Calculated properties

DFT-PBE predicts that Ba2SrTi3O9 (Pmm2, No. 25) has a formation energy per atom of -3.12 eV/atom.

DFT-PBE predicts that PbCdSSe (R3m, No. 160) has a formation energy per atom of -0.51 eV/atom.